We ran optPBE-vdW on a neutral Ta-on-W antisite defect (TaW) (site 1 of 2) in a sheet of Ta₂W₂MoS₁₀ (30-atom cell, from the pure elements) (remark: doubtful: it includes the strain energy of another functional's geometry) and found that its defect formation energy is -0.59 eV.
We ran DFT (r2SCAN) on MgGd₃AlS₇ (P6₃) and found that its largest local spin magnetic moment μ_spin is 7.004 μB.
We ran hybrid DFT (HSE06) on the (101) facet of VAu₃ (P4/nmm) (9.1 Å film) (remark: doubtful: it includes the strain energy of another functional's geometry) and found that its γ_surf is 1.11 J m-2.
We ran DFT (PBEsol) on N-site O (ON) (site 3 of 7) in Y₂Sc₃In₂N₇ (R3m) (1 in 21) (remark: doubtful: it relaxed to a cell whose proportions differ from the given one's by over 8%) and found that its substitution energy is -2.96 eV.
We ran BEEF-vdW on Ti-site Hf (HfTi) in ScTiIr (P31m) (1 in 9) (remark: doubtful: it includes the strain energy of another functional's geometry) and found that its substitution energy is 0.09 eV.
When I-site S (SI) in Rb₃OI (Pm3̄m) (1 in 8) is calculated with DFT (PBEsol), the substitution energy is 1.13 eV.
When Ir substituting for Co in Sr3CoC3N3 (P63/m) (1 in 4) is calculated with hybrid DFT (HSE06), the calculated width of the largest electronic gap close to E_F is 1.695 eV and the calculated E_LUMO − E_HOMO is 1.695 eV.
When the (010) facet of NbW (Amm2) (9.6 Å film) is calculated with DFT (r2SCAN), the work function φ is 3.99 eV.